Relaxed structures from a DFT study of an As vacancy near the interface of Al2O3 on As-terminated In0.5Ga0.5As(001)

They can include metastable forms and reference structures, such as a clean host or a free molecule. Learned potentials proposed many of the starting structures, and made any amorphous part.

A periodic cell (Al58As55Ga24H4In24O81, charge -2, net moment 1 μB), relaxed in r2SCAN:
246
Lattice="11.849 0 0 0 11.7451 0 -0.5169 -0.4714 31.2563" pbc="T T T"
As 4.019 4.689 0.12
As 0.96 0.619 0.246
As 8.166 7.634 0.273
As 8.451 1.76 0.397
As 10.62 4.65 0.403
H 5.231 5.554 0.414
As 0.617 6.353 0.511
As 3.518 9.278 0.605
As 9.706 9.535 0.66
In 5.998 2.641 1.314
In 5.839 8.627 1.547
In 11.776 2.592 1.606
Ga 2.729 11.39 1.62
Ga 8.735 11.543 1.823
Ga 2.617 5.625 1.878
Ga 9.019 5.76 1.88
In 11.758 8.46 1.919
As 4.259 1.236 2.911
As 7.395 4.184 3.028
As 4.222 7.074 3.158
As 7.329 10.033 3.228
As 10.205 1.199 3.263
As 1.455 3.99 3.277
As 1.467 10.006 3.307
As 10.17 7.128 3.515
Ga 2.951 2.604 4.599
Ga 8.734 2.678 4.587
In 5.768 5.538 4.602
In 5.706 11.554 4.603
Ga 2.872 8.511 4.679
In 11.767 5.498 4.787
Ga 8.687 8.584 4.777
In 11.708 11.447 4.772
As 1.546 1.181 6.121
As 7.37 1.202 6.098
As 4.231 4.072 6.135
As 7.316 7.037 6.128
As 4.199 10.025 6.135
As 10.068 4.079 6.167
As 1.51 7.048 6.173
As 10.085 10.004 6.222
In -0.1 2.626 7.586
In 5.815 2.641 7.636
Ga 2.858 5.555 7.595
Ga 8.704 5.59 7.595
In 5.764 8.521 7.617
In 11.709 8.497 7.64
Ga 2.836 11.458 7.622
Ga 8.71 11.472 7.623
As 10.112 1.181 9.046
As 4.194 1.179 9.094
As 1.479 4.125 9.067
As 7.354 4.162 9.108
As 4.196 7.014 9.089
As 10.069 7.03 9.078
As 7.382 9.949 9.097
As 1.469 9.987 9.088
Ga 8.755 2.663 10.494
In 11.668 5.554 10.523
Ga 2.814 8.468 10.534
In 5.778 11.424 10.535
In -0.153 11.462 10.532
Ga 2.859 2.686 10.554
Ga 8.703 8.442 10.616
In 5.76 5.6 10.659
As 7.352 1.229 11.913
As 1.445 1.245 11.957
As 10.105 4.078 11.999
As 1.397 7.025 11.992
As 4.218 9.9 11.982
As 10.113 9.962 11.979
As 4.199 4.089 12.151
As 7.402 6.929 12.203
Ga 8.795 -0.184 13.323
Ga 2.821 11.452 13.281
In -0.146 2.657 13.511
Ga 2.668 5.532 13.508
In -0.159 8.511 13.498
In 5.829 8.531 13.589
In 5.877 2.623 13.653
Ga 8.742 5.28 13.744
As 4.111 1.094 14.792
As 1.349 10.231 14.771
As 9.952 1.32 14.909
As 10.013 7.032 14.886
As 3.903 7.181 14.893
As 7.426 10.228 14.865
As 1.3 4.18 15.136
Ga 8.02 3.131 15.153
Ga 8.841 8.74 16.232
Ga 2.718 2.459 16.314
Ga 2.797 8.984 16.321
In 5.8 -0.092 16.432
In -0.235 -0.168 16.502
In 11.505 5.77 16.621
In 5.054 5.963 16.843
H 8.624 0.972 17.465
As 7.374 1.831 17.506
As 0.742 8.035 17.54
As 6.562 8.011 17.553
As 2 0.56 17.727
As 4.484 3.567 17.656
As 10.595 9.502 17.885
As 4.699 9.702 17.88
As 9.968 4.613 18.397
H 1.05 7.824 19.011
Al 3.016 4.038 19.42
O 9.597 -0.083 19.697
O 1.439 4.779 19.778
O -0.016 2.12 19.907
Al -0.168 3.925 19.912
O 6.947 5.989 19.89
Al 1.53 1.159 20.015
Al 7.404 1.921 19.986
Al 6.938 7.922 19.952
Al 8.729 5.851 20.055
O 6.944 9.699 20.193
O 4.437 0.421 20.325
Al 10.347 1.274 20.385
Al 8.308 10.808 20.432
O 9.04 2.495 20.508
O 2.748 2.559 20.491
O 3.85 5.253 20.531
O 8.757 7.641 20.49
Al 5.58 10.896 20.523
O 7.074 0.313 20.722
O 6.039 2.878 20.697
Al 4.445 2.026 20.792
Al 5.507 5.817 20.882
Al 2.156 5.942 21.034
O 5.459 7.586 21.104
O 1.073 0.013 21.252
O 2.628 7.629 21.383
O 0.388 6.466 21.59
O 11.217 3.849 21.714
O 8.778 5.066 21.691
Al 9.781 8.423 21.761
O -0.339 8.99 21.821
O 9.107 10.098 21.881
Al 4.148 8.406 21.997
O 4.733 10.121 21.983
Al 9.275 3.396 22.068
O 10.45 1.038 22.207
Al 1.056 7.958 22.346
Al 0.624 10.506 22.324
O 6.223 5.189 22.419
O 4.363 2.764 22.493
Al 6.153 3.387 22.463
O 2.035 4.93 22.541
O 7.762 2.623 22.696
Al 0.207 5.102 22.662
Al 2.76 3.404 22.905
Al 7.888 5.987 22.964
O 9.246 7.281 23.048
O 1.902 9.511 22.997
Al 9.749 11.284 23.014
Al 11.42 2.143 23.258
O 1.279 2.603 23.337
Al 4.785 11.066 23.549
O 5.867 0.838 23.737
O 4.074 7.794 23.703
O 11.326 10.883 23.707
O 10.036 3.155 23.75
O 8.464 0.125 24.032
O 3.519 0.609 24.119
Al 7.426 1.582 24.086
O 1.207 7.421 24.053
O 7.04 7.142 24.237
O 6.07 3.218 24.325
O 11.441 5.281 24.332
O 6.125 10.11 24.348
O 8.244 4.949 24.439
Al 4.63 2.007 24.498
Al 2.555 8.673 24.53
O 3.252 3.396 24.684
Al 8.758 7.744 24.711
O 9.02 9.426 24.744
Al 5.355 7.252 24.785
O 3.746 10.055 24.808
O -0.056 1.492 24.899
Al 9.915 4.47 24.975
Al 7.725 10.497 24.959
Al 1.472 2.449 25.229
Al 6.636 4.658 25.167
Al -0.191 -0.183 25.308
O 5.093 5.554 25.318
Al 0.789 6.234 25.297
Al 2.976 -0.232 25.646
O 7.82 1.714 25.893
Al 3.575 4.714 25.872
O 2.43 5.982 25.917
O 1.288 10.81 25.853
O 9.562 6.871 25.974
Al 5.302 9.94 25.966
O 2.418 1.361 26.277
O 4.924 2.033 26.318
O 0.93 3.725 26.258
O 5.293 8.18 26.295
O 2.212 8.527 26.29
O 10.318 0.16 26.455
O 9.81 3.549 26.485
Al 9.481 1.76 26.618
O 7.046 10.359 26.59
O 6.779 4.115 26.811
Al 6.514 2.355 26.938
O 0.27 6.827 26.874
O 4.355 11.168 26.864
Al 10.54 7.603 27.243
O 11.1 9.309 27.232
Al 1.093 9.631 27.301
O 3.422 3.924 27.484
Al 2.1 7.068 27.464
Al 3.431 2.099 27.551
Al 10.6 10.894 27.939
Al 1.074 3.725 27.988
Al 5.176 7.693 28.023
O 3.793 6.61 28.199
Al 7.664 10.077 28.232
O 8.388 8.51 28.327
O 0.448 11.187 28.328
O 9.318 1.996 28.38
Al 9.655 3.766 28.356
Al 6.716 4.923 28.38
O 6.557 6.66 28.404
O 6.834 2.124 28.644
O 1.791 2.175 28.626
O 1.736 8.527 28.632
Al 4.717 11.276 28.633
O 11.325 4.164 28.696
O 1.623 5.408 28.666
O 9.027 11.16 28.667
O 8.429 4.988 28.78
O 10.332 6.819 28.843
O 4.68 9.226 28.761
O 4.394 1.392 28.878
Al 3.557 5.008 29.003
O 6.515 11.231 29.006
Al 8.419 6.917 29.1
O 5.339 4.225 29.197
O 2.951 11.083 29.193
Al 7.985 0.834 29.282
Al 1.519 0.489 29.36
Al -0.108 5.788 29.366
Al 3.037 9.32 29.574
Al 5.458 2.496 29.801
H 9.569 9.351 30.488

A periodic cell (Al58As55Ga24H4In24O81, net moment 1 μB), relaxed in r2SCAN:
246
Lattice="11.849 0 0 0 11.7451 0 -0.5169 -0.4714 31.2563" pbc="T T T"
As 0.925 0.707 0.231
As 4.131 4.695 0.221
As 7.952 2.074 0.251
As 8.108 7.719 0.263
As 10.613 4.782 0.41
H 5.238 5.709 0.46
As 0.631 6.456 0.514
As 3.461 9.317 0.629
As 9.593 9.676 0.648
In 11.786 2.714 1.572
In 5.782 8.688 1.555
Ga 2.635 11.422 1.611
Ga 8.512 -0.025 1.741
In 5.713 2.892 1.682
Ga 2.599 5.675 1.908
Ga 8.985 5.895 1.864
In 11.67 8.564 1.899
As 4.098 1.252 3.014
As 10.073 1.337 3.116
As 7.371 4.368 3.12
As 4.171 7.146 3.181
As 7.247 10.131 3.209
As 1.406 4.064 3.302
As 1.384 10.079 3.31
As 10.116 7.233 3.525
Ga 8.678 2.777 4.575
In 5.642 11.603 4.642
Ga 2.835 2.662 4.671
In 5.691 5.66 4.689
Ga 2.797 8.58 4.676
In 11.572 11.561 4.666
In 11.705 5.587 4.778
Ga 8.632 8.697 4.768
As 1.418 1.22 6.123
As 7.313 1.301 6.072
As 4.121 10.078 6.146
As 4.157 4.133 6.16
As 10.029 4.149 6.161
As 1.452 7.114 6.168
As 7.274 7.159 6.157
As 10.031 10.114 6.199
In 5.739 2.685 7.64
In 11.686 2.697 7.606
Ga 2.788 5.621 7.602
Ga 8.669 5.673 7.574
In 5.696 8.608 7.647
In 11.665 8.59 7.604
Ga 2.746 11.502 7.62
Ga 8.663 11.596 7.58
As 7.314 10.12 9.047
As 4.126 1.209 9.097
As 10.067 1.238 9.059
As 1.448 4.159 9.086
As 7.313 4.216 9.063
As 4.122 7.074 9.085
As 10.05 7.105 9.051
As 1.408 10.035 9.104
Ga 8.677 2.715 10.454
In 11.658 5.618 10.508
Ga 8.698 8.647 10.458
Ga 2.813 2.692 10.586
In 5.678 5.596 10.581
Ga 2.752 8.511 10.554
In 5.714 11.5 10.594
In 11.663 11.523 10.555
As 7.244 7.219 11.918
As 1.367 1.3 12.021
As 7.359 1.286 11.956
As 10.073 4.077 11.982
As 1.388 7.022 12.027
As 4.155 9.938 11.997
As 10.089 10.003 11.983
As 4.211 4.081 12.152
Ga 8.919 5.908 13.024
Ga 2.761 11.469 13.313
Ga 8.767 -0.179 13.365
Ga 2.706 5.516 13.521
In -0.211 8.497 13.497
In -0.213 2.69 13.646
In 5.706 8.55 13.647
In 5.891 2.637 13.693
As 4.125 1.074 14.834
As 1.369 10.125 14.79
As 7.377 10.217 14.848
As 9.916 6.978 14.899
As 9.949 1.239 15.036
As 4.072 6.904 14.972
As 1.349 4.141 15.174
Ga 7.818 2.562 15.729
Ga 2.844 8.725 16.225
Ga 8.708 8.697 16.255
Ga 2.688 2.328 16.396
In 5.889 5.494 16.451
In 5.658 11.445 16.494
In 11.464 5.638 16.6
In -0.232 11.421 16.562
As 0.715 7.892 17.449
As 6.597 7.891 17.489
As 1.984 0.416 17.748
H 8.494 0.487 17.709
As 4.445 3.464 17.697
As 4.617 9.434 17.818
As 7.291 1.395 17.853
As 10.561 9.349 17.85
As 9.943 4.477 18.366
H 1.013 7.639 18.914
Al 3.019 4.043 19.467
O 9.702 -0.183 19.727
Al 4.638 1.983 19.762
O 1.435 4.737 19.816
O 4.716 0.305 19.916
Al -0.158 3.852 19.916
O 6.926 5.983 19.869
Al 6.963 7.914 19.903
Al 1.63 1.114 20.044
O 0.08 2.062 19.985
Al 8.704 5.802 19.99
O 6.992 9.701 20.115
O 2.925 2.438 20.335
O 8.797 7.584 20.418
Al 10.491 1.12 20.486
Al 7.516 1.864 20.527
O 9.225 2.397 20.542
O 3.851 5.275 20.528
Al 8.41 10.732 20.475
O 5.996 2.82 20.637
Al 5.73 10.904 20.648
Al 5.5 5.852 20.887
O 7.216 0.2 21.036
Al 2.165 5.934 21.059
O 5.485 7.624 21.097
O 1.187 -0.047 21.269
O 2.652 7.615 21.412
O 8.774 5.04 21.632
O 0.408 6.462 21.624
O 11.196 3.898 21.685
Al 9.873 8.324 21.676
O -0.276 8.97 21.832
O 9.164 9.951 21.871
Al 9.366 3.414 22.018
Al 4.16 8.427 22.007
O 4.748 10.165 21.997
O 10.557 0.815 22.277
O 7.71 2.563 22.446
Al 6.03 3.372 22.395
O 6.238 5.179 22.401
Al 1.097 7.936 22.397
Al 0.673 10.488 22.363
O 2.041 4.886 22.543
O 4.366 2.835 22.693
Al 0.232 5.071 22.668
Al 7.93 5.972 22.925
Al 2.756 3.373 22.975
O 9.302 7.245 23.001
O 1.951 9.478 23.042
Al 9.75 10.959 23.199
Al 11.425 1.965 23.33
O 1.248 2.566 23.366
Al 4.793 11.073 23.587
O 5.891 0.816 23.733
O 10.018 3.033 23.702
O 4.117 7.801 23.711
O 11.418 10.783 23.813
O 8.475 0.135 23.976
Al 7.457 1.601 23.982
O 1.238 7.375 24.104
O 3.531 0.593 24.157
O 7.095 7.137 24.214
O 6.244 3.171 24.307
O -0.388 5.215 24.35
Al 4.645 2.02 24.415
O 8.326 4.936 24.393
O 6.138 10.09 24.362
O 9.053 9.538 24.52
Al 8.812 7.814 24.623
Al 2.592 8.647 24.571
O 3.171 3.388 24.775
Al 5.403 7.244 24.774
Al 9.955 4.357 24.917
O 3.777 10.038 24.856
Al 7.718 10.56 24.939
O -0.039 1.462 25.006
Al 6.698 4.676 25.103
Al 1.502 2.45 25.291
O 5.127 5.529 25.263
Al 0.813 6.172 25.346
Al -0.127 -0.231 25.385
Al 3.026 -0.233 25.692
O 7.909 1.703 25.811
Al 3.624 4.702 25.893
O 1.358 10.789 25.929
O 2.464 5.956 25.978
O 9.575 7.058 25.96
Al 5.335 9.91 25.983
O 2.442 1.341 26.345
O 4.944 2.044 26.257
O 0.93 3.714 26.328
O 5.337 8.147 26.311
O 2.252 8.493 26.333
O 10.333 0.091 26.485
O 9.853 3.516 26.464
Al 9.536 1.718 26.595
O 7.127 10.32 26.583
Al 6.567 2.376 26.759
O 6.819 4.144 26.757
O 0.294 6.776 26.936
O 4.427 11.162 26.89
Al 10.578 7.619 27.263
O 11.156 9.308 27.283
Al 1.148 9.611 27.345
O 3.526 3.913 27.51
Al 2.15 7.041 27.5
Al 3.514 2.092 27.556
Al 1.099 3.697 28.049
Al 5.219 7.669 28.045
Al 10.647 10.886 27.996
Al 7.71 10.066 28.244
Al 9.697 3.748 28.317
O 3.847 6.574 28.262
O 9.394 1.97 28.375
O 6.913 2.075 28.431
Al 6.765 4.889 28.354
O 6.599 6.626 28.418
O 8.412 8.506 28.372
O 0.492 11.185 28.376
O 1.87 2.184 28.682
O 11.346 4.155 28.733
O 1.685 5.353 28.739
O 1.781 8.502 28.672
O 9.067 11.154 28.727
Al 4.769 11.263 28.652
O 8.472 4.958 28.766
O 4.72 9.202 28.791
O 4.475 1.384 28.907
O 10.342 6.813 28.853
Al 3.628 4.947 29.021
O 6.565 11.216 29.007
Al 8.44 6.898 29.096
Al 8.013 0.846 29.201
O 3.002 11.083 29.219
O 5.448 4.152 29.252
Al 1.573 0.499 29.372
Al -0.082 5.794 29.353
Al 3.078 9.316 29.594
Al 5.687 2.402 29.708
H 9.507 9.409 30.477

A periodic cell (Al58As55Ga24H4In24O81, charge -2, net moment 1 μB), relaxed in r2SCAN:
246
Lattice="11.849 0 0 0 11.7451 0 -0.5169 -0.4714 31.2563" pbc="T T T"
As 0.954 0.699 0.229
As 7.957 2.052 0.245
As 4.131 4.659 0.203
As 8.124 7.69 0.26
As 10.626 4.736 0.385
H 5.236 5.673 0.453
As 0.637 6.42 0.484
As 3.484 9.3 0.623
As 9.61 9.647 0.647
In 11.795 2.683 1.585
In 5.796 8.654 1.566
Ga 2.652 11.396 1.617
In 5.724 2.863 1.682
Ga 8.526 11.688 1.744
Ga 2.605 5.636 1.899
Ga 9.001 5.852 1.85
In 11.686 8.52 1.897
As 4.119 1.216 3.02
As 10.089 1.294 3.123
As 7.388 4.33 3.12
As 4.183 7.103 3.178
As 7.269 10.093 3.217
As 1.421 4.032 3.309
As 1.397 10.041 3.307
As 10.134 7.182 3.518
Ga 8.692 2.729 4.592
Ga 2.853 2.623 4.686
In 5.709 5.621 4.7
Ga 2.811 8.539 4.685
In 11.588 11.513 4.688
In 5.665 11.567 4.66
In 11.718 5.546 4.801
Ga 8.653 8.641 4.783
As 1.439 1.176 6.134
As 7.342 1.247 6.095
As 4.145 10.03 6.149
As 4.185 4.084 6.172
As 10.041 4.098 6.172
As 1.472 7.072 6.181
As 7.297 7.104 6.174
As 10.056 10.052 6.216
In 11.696 2.643 7.631
Ga 2.806 5.57 7.624
Ga 8.685 5.608 7.618
Ga 2.778 11.454 7.64
Ga 8.683 11.518 7.624
In 5.78 2.648 7.671
In 11.68 8.527 7.651
In 5.721 8.563 7.67
As 4.173 1.153 9.104
As 10.084 1.179 9.08
As 1.445 4.121 9.093
As 7.34 4.164 9.118
As 4.148 7.025 9.094
As 10.075 7.027 9.093
As 1.44 9.982 9.118
As 7.358 10.016 9.092
Ga 8.728 2.66 10.53
Ga 2.83 2.651 10.566
In 11.657 5.543 10.595
In 5.71 5.589 10.639
Ga 2.785 8.456 10.586
Ga 8.708 8.506 10.567
In 5.776 11.444 10.613
In -0.168 11.457 10.58
As 1.432 1.225 11.995
As 7.402 1.207 11.993
As 4.216 9.876 12.01
As 10.115 9.934 12.006
As 10.112 4.007 12.053
As 4.187 4.05 12.121
As 1.419 6.977 12.063
As 7.334 7.039 12.073
Ga 2.807 11.405 13.319
Ga 8.884 -0.191 13.433
Ga 8.662 5.435 13.466
In -0.196 8.439 13.541
In -0.163 2.557 13.643
In 5.893 2.63 13.62
Ga 2.742 5.479 13.578
In 5.783 8.493 13.662
As 4.131 1.069 14.797
As 1.439 10.061 14.798
As 9.926 6.943 14.909
As 7.458 10.18 14.867
As 4.116 6.906 15.037
As 10.013 1.221 15.085
As 1.349 4.094 15.181
Ga 7.234 3.614 15.679
Ga 2.911 8.744 16.277
Ga 8.803 8.681 16.308
In 5.779 -0.199 16.418
Ga 2.691 2.288 16.394
In -0.17 11.415 16.476
In 5.911 5.675 16.642
In 11.482 5.657 16.593
H 8.617 1.124 17.325
As 0.783 7.883 17.493
As 7.273 1.761 17.575
As 6.609 8.026 17.566
As 2.017 0.402 17.792
As 4.377 3.458 17.768
As 4.672 9.613 17.844
As 10.663 9.376 17.884
As 9.921 4.535 18.37
H 1.08 7.616 18.957
Al 2.938 4.105 19.446
O 9.587 -0.121 19.647
O 1.367 4.789 19.798
Al 4.567 2.091 19.898
Al -0.216 3.871 19.904
O 6.908 5.998 19.889
O 0.012 2.063 19.959
Al 8.693 5.826 20.008
Al 6.931 7.934 19.953
O 4.548 0.417 20.065
Al 1.551 1.103 20.055
Al 7.471 1.891 20.085
O 6.932 9.714 20.206
Al 10.39 1.159 20.433
O 9.127 2.43 20.51
O 3.814 5.296 20.524
O 8.76 7.611 20.45
Al 8.332 10.785 20.454
O 2.786 2.571 20.599
O 6.044 2.883 20.605
Al 5.627 10.944 20.585
O 7.126 0.301 20.833
Al 5.48 5.841 20.903
Al 2.125 5.954 21.072
O 5.452 7.612 21.126
O 1.155 -0.05 21.294
O 2.617 7.628 21.448
O 8.773 5.05 21.644
O 11.171 3.861 21.681
O 0.386 6.454 21.665
Al 9.828 8.368 21.692
O 9.146 10.023 21.842
O -0.311 8.969 21.878
Al 9.293 3.387 22.027
Al 4.138 8.432 22.019
O 4.699 10.177 21.984
O 10.501 0.849 22.227
Al 6.088 3.355 22.388
O 6.234 5.179 22.416
Al 0.651 10.481 22.382
Al 2.725 3.177 22.471
O 2.024 4.799 22.47
Al 1.057 7.919 22.454
O 7.732 2.625 22.584
O 4.414 2.803 22.634
Al 0.229 5.026 22.658
Al 7.925 5.976 22.931
O 9.283 7.265 23.006
O 1.899 9.466 23.091
O 1.288 2.491 23.243
Al 9.739 11.039 23.159
Al 11.434 1.981 23.267
Al 4.774 11.089 23.57
O 10.035 3.027 23.698
O 4.106 7.809 23.725
O 5.869 0.817 23.764
O 11.395 10.854 23.802
O 8.448 0.144 23.975
Al 7.428 1.61 24.014
O 3.503 0.601 24.126
O 1.251 7.322 24.143
O 7.088 7.145 24.226
O -0.394 5.197 24.334
O 6.116 10.078 24.338
Al 4.594 2.068 24.392
O 6.186 3.18 24.353
O 8.323 4.947 24.406
O 9.041 9.543 24.511
Al 8.802 7.823 24.629
Al 2.585 8.63 24.586
O 3.207 3.365 24.732
Al 5.398 7.251 24.78
O 3.759 10.05 24.849
Al 9.952 4.34 24.895
Al 7.697 10.553 24.909
O 0.004 1.528 24.963
Al 6.689 4.683 25.1
Al 1.585 2.507 25.172
O 5.133 5.546 25.273
Al -0.105 -0.153 25.363
Al 0.853 6.054 25.368
Al 3.009 -0.212 25.669
O 7.899 1.71 25.829
Al 3.627 4.679 25.837
O 1.343 10.81 25.925
O 2.526 5.986 25.99
O 9.564 7.076 25.972
Al 5.313 9.923 25.963
O 0.988 3.809 26.225
O 2.423 1.367 26.313
O 4.928 2.026 26.269
O 5.326 8.163 26.315
O 2.251 8.519 26.347
O 10.359 0.138 26.47
O 9.861 3.524 26.457
Al 9.525 1.738 26.595
O 7.107 10.334 26.56
Al 6.545 2.39 26.749
O 6.821 4.154 26.758
O 0.316 6.745 26.935
O 4.404 11.169 26.882
Al 10.614 7.61 27.236
O 11.156 9.308 27.276
Al 1.145 9.633 27.343
Al 3.511 2.096 27.524
O 3.514 3.919 27.493
Al 2.172 7.06 27.492
Al 1.129 3.725 27.97
Al 5.228 7.686 28.048
Al 10.641 10.896 27.964
Al 7.689 10.09 28.221
Al 9.706 3.765 28.308
Al 6.769 4.897 28.348
O 3.854 6.6 28.291
O 9.385 1.991 28.375
O 6.897 2.096 28.429
O 6.602 6.633 28.41
O 8.368 8.533 28.4
O 0.479 11.194 28.373
O 1.843 2.196 28.638
Al 4.754 11.277 28.638
O 11.368 4.175 28.666
O 1.704 5.359 28.72
O 1.773 8.512 28.675
O 9.056 11.176 28.684
O 8.479 4.973 28.759
O 10.347 6.83 28.834
O 4.72 9.221 28.79
O 4.451 1.395 28.905
Al 3.631 4.954 29
O 6.552 11.241 28.987
Al 8.44 6.914 29.08
Al 8.003 0.865 29.183
O 5.443 4.167 29.243
O 2.989 11.089 29.209
Al -0.063 5.805 29.308
Al 1.565 0.516 29.352
Al 3.076 9.323 29.591
Al 5.667 2.413 29.702
H 9.516 9.388 30.474

A periodic cell (Al58As55Ga24H4In24O81, charge -4, net moment 1 μB), relaxed in r2SCAN:
246
Lattice="11.849 0 0 0 11.7451 0 -0.5169 -0.4714 31.2563" pbc="T T T"
As 4.023 4.685 0.118
As 1.003 0.641 0.265
As 8.187 7.617 0.287
As 8.48 1.749 0.409
As 10.643 4.643 0.395
H 5.238 5.54 0.429
As 0.627 6.354 0.486
As 3.567 9.303 0.609
As 9.728 9.521 0.667
In 6.043 2.628 1.303
In 11.799 2.596 1.621
In 5.876 8.616 1.554
Ga 2.767 11.403 1.631
Ga 8.767 11.531 1.828
Ga 2.626 5.625 1.872
Ga 9.044 5.755 1.879
In 11.782 8.447 1.921
As 4.3 1.236 2.916
As 7.419 4.186 3.02
As 4.25 7.062 3.152
As 7.362 10.023 3.238
As 10.234 1.189 3.271
As 1.481 3.99 3.285
As 1.497 9.999 3.299
As 10.2 7.113 3.52
Ga 2.983 2.595 4.607
Ga 8.754 2.678 4.579
In 5.801 5.533 4.611
In 5.74 11.547 4.612
Ga 2.902 8.503 4.671
In -0.056 5.489 4.803
Ga 8.723 8.572 4.79
In 11.746 11.434 4.78
As 1.586 1.163 6.13
As 7.402 1.209 6.089
As 4.272 4.054 6.137
As 7.354 7.024 6.141
As 4.231 10.007 6.127
As 10.091 4.06 6.163
As 1.547 7.04 6.163
As 10.127 9.989 6.229
In -0.088 2.598 7.589
Ga 2.89 5.539 7.589
Ga 8.744 5.57 7.615
In 5.794 8.512 7.629
Ga 2.881 11.43 7.638
Ga 8.753 11.486 7.609
In 5.846 2.618 7.66
In -0.095 8.477 7.655
As 1.503 4.097 9.033
As 4.247 1.131 9.112
As 10.146 1.157 9.068
As 7.397 4.133 9.122
As 4.221 6.995 9.077
As 10.13 6.996 9.086
As 1.51 9.964 9.101
As 7.416 9.984 9.056
Ga 2.856 2.636 10.526
Ga 8.79 2.64 10.544
Ga 8.76 8.497 10.542
In -0.112 5.509 10.555
Ga 2.857 8.44 10.562
In -0.11 11.433 10.57
In 5.858 11.413 10.604
In 5.771 5.564 10.65
As 1.479 1.215 11.985
As 7.446 1.186 12.006
As 10.193 4.02 12.023
As 1.467 6.977 12.024
As 7.402 7.053 12.048
As 4.277 9.862 11.999
As 10.16 9.922 11.991
As 4.185 4.025 12.08
Ga 2.866 11.401 13.306
Ga 8.758 5.469 13.441
Ga 8.924 11.527 13.443
Ga 2.763 5.474 13.545
In -0.113 8.459 13.52
In -0.15 2.527 13.634
In 5.836 2.569 13.612
In 5.834 8.475 13.664
As 4.174 1.002 14.842
As 1.485 10.081 14.788
Ga 7.236 4.269 14.93
As 10.031 6.985 14.865
As 7.476 10.176 14.891
As 4.113 6.909 15.016
As 10.024 1.208 15.096
As 1.367 4.086 15.161
Ga 2.928 8.739 16.256
Ga 8.843 8.663 16.29
Ga 2.711 2.288 16.37
In 5.849 -0.195 16.532
In -0.157 11.405 16.455
In 5.846 5.616 16.64
In 11.492 5.649 16.593
As 0.807 7.876 17.486
H 8.567 0.951 17.556
As 7.288 1.766 17.628
As 6.613 7.969 17.56
As 2.017 0.42 17.792
As 4.374 3.476 17.767
As 4.678 9.557 17.843
As 10.688 9.368 17.888
As 9.894 4.545 18.379
H 1.136 7.633 18.95
Al 2.91 4.101 19.436
O 9.583 -0.165 19.714
O 1.335 4.777 19.8
Al 4.568 2.076 19.857
Al -0.252 3.861 19.911
O 6.889 5.995 19.916
O -0.027 2.053 19.97
Al 8.673 5.829 20.035
Al 6.902 7.931 19.952
O 4.516 0.408 20.091
Al 1.514 1.089 20.05
Al 7.42 1.838 20.086
O 6.901 9.708 20.219
Al 10.35 1.155 20.459
O 9.074 2.41 20.541
O 3.78 5.297 20.522
O 8.732 7.617 20.476
Al 8.295 10.778 20.499
O 2.761 2.567 20.585
O 6.008 2.863 20.635
Al 5.603 10.942 20.614
O 7.095 0.279 20.931
Al 5.449 5.84 20.91
Al 2.089 5.959 21.062
O 5.416 7.611 21.13
O 1.117 -0.053 21.304
O 2.582 7.632 21.455
O 0.346 6.461 21.647
O 11.146 3.835 21.702
O 8.747 5.053 21.677
Al 9.787 8.377 21.725
O -0.354 8.972 21.897
O 9.097 10.024 21.9
Al 9.23 3.374 22.048
Al 4.107 8.432 22.026
O 4.661 10.177 22.006
O 10.468 0.864 22.257
Al 2.686 3.179 22.41
Al 6.042 3.354 22.405
O 6.192 5.181 22.425
Al 0.599 10.487 22.402
O 1.982 4.804 22.459
Al 1.02 7.919 22.459
O 7.685 2.632 22.635
O 4.362 2.823 22.663
Al 0.186 5.042 22.65
Al 7.876 5.981 22.956
O 9.248 7.272 23.036
O 1.847 9.467 23.108
O 1.275 2.507 23.235
Al 9.689 11.074 23.195
Al 11.405 2.03 23.255
Al 4.727 11.108 23.587
O 9.983 3.038 23.713
O 4.07 7.812 23.734
O 5.815 0.833 23.813
O 11.349 10.867 23.826
O 8.411 0.186 24.037
O 3.456 0.627 24.14
Al 7.359 1.639 24.08
O 1.225 7.295 24.132
O 7.042 7.179 24.21
O 11.392 5.214 24.315
Al 4.545 2.102 24.428
O 6.132 3.194 24.367
O 8.268 4.962 24.442
O 6.073 10.101 24.353
O 8.985 9.569 24.549
Al 8.74 7.85 24.643
Al 2.542 8.627 24.592
O 3.182 3.4 24.779
Al 5.364 7.258 24.79
O -0.02 1.572 24.95
Al 9.905 4.351 24.901
O 3.707 10.066 24.854
Al 7.644 10.582 24.944
Al 1.553 2.555 25.153
Al 6.656 4.653 25.16
O 5.125 5.558 25.324
Al -0.144 -0.099 25.369
Al 0.828 6.007 25.367
Al 2.957 -0.184 25.674
O 7.793 1.702 25.927
Al 3.597 4.715 25.87
O 1.294 10.856 25.941
O 2.511 6.036 25.984
O 9.473 7.107 26.003
Al 5.258 9.945 25.973
O 0.938 3.904 26.172
O 2.366 1.409 26.303
O 4.881 2.09 26.328
O 5.285 8.185 26.308
O 2.187 8.56 26.346
O 10.319 0.187 26.471
O 9.809 3.533 26.462
Al 9.444 1.757 26.63
O 7.038 10.354 26.587
O 6.802 4.134 26.815
Al 6.48 2.38 26.925
O 0.265 6.777 26.879
O 4.358 11.215 26.871
Al 10.583 7.629 27.216
O 11.103 9.336 27.266
Al 1.09 9.674 27.35
Al 3.42 2.14 27.532
O 3.368 3.965 27.525
Al 2.108 7.098 27.485
Al 1.11 3.799 27.936
Al 5.194 7.722 28.041
Al 10.577 10.919 27.956
Al 9.663 3.794 28.327
O 3.8 6.668 28.27
Al 7.617 10.138 28.253
O 9.301 2.034 28.392
Al 6.729 4.935 28.377
O 6.568 6.67 28.405
O 0.409 11.225 28.379
O 8.29 8.585 28.462
Al 4.693 -0.416 28.632
O 1.742 2.228 28.615
O 6.804 2.174 28.65
O 11.333 4.217 28.635
O 1.626 5.466 28.68
O 1.717 8.552 28.676
O 8.997 11.213 28.659
O 8.444 5.012 28.777
O 10.315 6.873 28.826
O 4.686 9.268 28.758
O 4.35 1.436 28.892
Al 3.557 5.053 29.023
O 6.485 11.306 29.005
Al 8.406 6.952 29.092
O 5.331 4.271 29.192
O 2.928 11.109 29.181
Al 7.965 0.892 29.28
Al -0.115 5.835 29.325
Al 1.505 0.543 29.355
Al 3.044 9.347 29.577
Al 5.422 2.543 29.795
H 9.583 9.336 30.493
